Calculated properties

Within DFT-r2SCAN, Zr3TiN4H4 [I4mm] (remark: doubtful: the cell and its end members may not have kept one structure) is found to have an E_mix (ref. ZrNH and TiNH, both P4/nmm) of 13.08 meV/atom.